Simulation summary

[HSE06] interstitial O near the interface of amorphous ZrO2 on amorphous Al2O3, 5.3 Å into the amorphous ZrO2 from interface 1, bonded to 1 O + 2 Zr at charge +2, bonded to 3 Zr at charge -2 (remark: one site in one model; a metastable level; the glass itself may hold the carrier; not converged with the cell's size; its depth differs with its charge; this method missed its lab check): E(-1/-2) − EV, with EV of amorphous ZrO2 = 0.92 eV, EC − Et (-1/-2, a-ZrO2) = 4.15 eV, E(-1/-2) − EV, with EV of amorphous Al2O3 = 0.94 eV, EC − Et (-1/-2, a-Al2O3) = 4.50 eV